Calculated properties

- monoclinic HfO₂, Lu–S complex (Lu(Hf)–S(O)), charge +3, on the O site with 3 Hf at 2.04 to 2.14 Å, atom: Lu with 6 O at 2.08 to 2.33 Å and 1 S at 2.79 Å, part of the defect: DFT-r2SCAN Bader charge of Lu (ground state) 2.18 e